Computed values

BaMg₈Al₄ (I4/mmm) by r²SCAN => average QTAIM charge of Ba 0.96 e, average QTAIM charge of Al -2.39 e
BaPd₂GaSb (P4/nmm) by r²SCAN => average QTAIM charge of Ba 1.27 e, average QTAIM charge of Pd -0.69 e, average QTAIM charge of Ga 0.26 e, average QTAIM charge of Sb -0.15 e
La₃Pd₄Si₄ (Immm) by r²SCAN => average QTAIM charge of La 1.59 e, average QTAIM charge of Pd -0.95 e, average QTAIM charge of Si -0.24 e
NdRh₃B₂ (P6/mmm) by r²SCAN => average QTAIM charge of Nd 1.56 e, average QTAIM charge of Rh -0.44 e, average QTAIM charge of B -0.12 e
La₂Pt₂Al (C2/c) by r²SCAN => average QTAIM charge of La 1.40 e, average QTAIM charge of Pt -1.86 e, average QTAIM charge of Al 0.91 e
Ba6Se3SCl2 (C2/m) by r²SCAN+rVV10 => average QTAIM charge of Ba 1.33 e, average QTAIM charge of Se -1.52 e, average QTAIM charge of S -1.57 e, average QTAIM charge of Cl -0.93 e
dihafnium silicide (Hf₂Si) (P6₃/mmc) by r²SCAN => average QTAIM charge of Hf 0.84 e, average QTAIM charge of Si -1.68 e
TlSrTeI (R3m) by r²SCAN+rVV10 => average QTAIM charge of Tl 0.48 e, average QTAIM charge of Sr 1.49 e, average QTAIM charge of Te -1.19 e, average QTAIM charge of I -0.78 e
YbAuSn (Imm2) by r²SCAN => average QTAIM charge of Yb 1.43 e, average QTAIM charge of Au -1.20 e, average QTAIM charge of Sn -0.22 e
Li₃IrH₆ (Pnma) by r²SCAN => average QTAIM charge of Li 0.89 e, average QTAIM charge of Ir -0.12 e, average QTAIM charge of H -0.43 e
Rb2TlGeBr5 (Cmc21) by r²SCAN+rVV10 => average QTAIM charge of Rb 0.85 e, average QTAIM charge of Tl 0.66 e, average QTAIM charge of Ge 0.98 e, average QTAIM charge of Br -0.67 e
monoclinic potassium chromium trifluoride by r²SCAN+U => average QTAIM charge of K 0.90 e, average QTAIM charge of Cr 1.59 e, average QTAIM charge of F -0.83 e
Nb₁₅Mo (Cmmm) by r²SCAN => average QTAIM charge of Nb 0.05 e, average QTAIM charge of Mo -0.75 e
Pd₄Au₄Bi (I4/mmm) by r²SCAN => average QTAIM charge of Pd -0.06 e, average QTAIM charge of Au -0.14 e, average QTAIM charge of Bi 0.79 e
A-site-ordered perovskite PrCu₃Ru₄O₁₂ by r²SCAN+U => average QTAIM charge of Pr 2.22 e, average QTAIM charge of Cu 1.15 e, average QTAIM charge of Ru 1.79 e, average QTAIM charge of O -1.07 e
aluminum monosulfide (AlS) (C2/m) by r²SCAN+rVV10 => average QTAIM charge of S -1.60 e
Y6Mg23Si (Fm-3m) by r²SCAN => average QTAIM charge of Y 1.39 e, average QTAIM charge of Mg -0.25 e, average QTAIM charge of Si -2.47 e
SrMg₈Ga₄ (I4/mmm) by r²SCAN => average QTAIM charge of Sr 1.22 e, average QTAIM charge of Ga -2.43 e
SrCoGa (P4/nmm) by r²SCAN+rVV10 => average QTAIM charge of Sr 1.24 e, average QTAIM charge of Co -0.39 e, average QTAIM charge of Ga -0.85 e
Mg₁₂Ag₂Ga₅ (C2/m) by r²SCAN => average QTAIM charge of Mg 1.35 e, average QTAIM charge of Ag -3.15 e, average QTAIM charge of Ga -1.99 e
GdBiO₄ (C2/c) by r²SCAN => average QTAIM charge of Gd 2.23 e, average QTAIM charge of Bi 2.56 e, average QTAIM charge of O -1.20 e
half-Heusler MnNiSb (F-43m) by r²SCAN => average QTAIM charge of Mn 0.78 e, average QTAIM charge of Ni -0.61 e, average QTAIM charge of Sb -0.18 e
DyPdAl (Pnma) by r²SCAN => average QTAIM charge of Dy 1.51 e, average QTAIM charge of Pd -2.46 e, average QTAIM charge of Al 0.95 e
Sc₃Ni₅Ga₆ (Pmmn) by r²SCAN => average QTAIM charge of Sc 1.58 e, average QTAIM charge of Ni -0.78 e, average QTAIM charge of Ga -0.14 e
RbAmSe₄ (P4/nbm) by r²SCAN+rVV10 => average QTAIM charge of Rb 0.80 e, average QTAIM charge of Am 1.59 e, average QTAIM charge of Se -0.60 e
Li₈CoO₆ (P6₃cm) by r²SCAN+U => average QTAIM charge of Li 0.88 e, average QTAIM charge of Co 1.70 e, average QTAIM charge of O -1.46 e
Rh₄Pt₃Sn (C2/m) by r²SCAN => average QTAIM charge of Rh -0.01 e, average QTAIM charge of Pt -0.32 e, average QTAIM charge of Sn 1.01 e
L12 Ag₃In by r²SCAN => average QTAIM charge of Ag -0.15 e, average QTAIM charge of In 0.44 e
C8H7N3 (P21/c) by r²SCAN+rVV10 => average QTAIM charge of C 0.29 e, average QTAIM charge of H 0.23 e, average QTAIM charge of N -1.30 e
Ba4ZnTiTa2O12 (P4/mmm) by r²SCAN => average QTAIM charge of Ba 1.59 e, average QTAIM charge of Zn 1.39 e, average QTAIM charge of Ti 2.35 e, average QTAIM charge of Ta 2.94 e, average QTAIM charge of O -1.33 e
C₈H₆EuNO₈ (P1̄) by r²SCAN+rVV10 => average QTAIM charge of N -0.74 e, average QTAIM charge of H 0.32 e, average QTAIM charge of Eu 2.22 e, average QTAIM charge of C 0.77 e, average QTAIM charge of O -1.19 e
C₂₀H₁₅N₃O₂ (P1̄) by r²SCAN+rVV10 => average QTAIM charge of C 0.24 e, average QTAIM charge of H 0.10 e, average QTAIM charge of O -1.20 e, average QTAIM charge of N -1.31 e